zincblende gallium monoarsenide (space group F4̄3m), defect pair of Sn incorporated on the Ga sublattice and a Ga vacancy defect (Sn(Ga)–Vac(Ga)), charge 0, spin 1, about Cs symmetry, nucleus: Sn with 4 As at 2.58 to 2.61 Å, part of the defect, 5.93 Å from the atom with the most spin / r2SCAN on HSE06 geometries (remark: probably depends on the cell's size; the isotropic part lacks core polarization) / isotropic ¹¹⁹Sn hyperfine coupling constant A_iso: -27.1 MHz / axial component b of the tin-119 hyperfine tensor (A∥ = A_iso + 2b): -5.34 MHz
rutile tin(IV) oxide (space group P4₂/mnm), defect pair of In incorporated on the Sn sublattice and In incorporated on the Sn sublattice (In(Sn)–In(Sn)), charge -1, spin 1/2, about Cs symmetry, nucleus: Sn with 6 O at 2.01 to 2.12 Å, 2.12 Å from the atom with the most spin / PBEsol on HSE06 geometries (remark: the isotropic part lacks core polarization) / isotropic ¹¹⁹Sn hyperfine coupling constant A_iso: 162 MHz / axial component b of the tin-119 hyperfine tensor (A∥ = A_iso + 2b): 3.75 MHz